Simulation summary

PET-OMat-S (machine-learned potential) run on ZrSeTe, atomically thin sheet finished: formation energy = -1.12 eV/atom
PBE run on Mn3Zr3Ge2Si in P-62m finished: formation energy = -0.63 eV/atom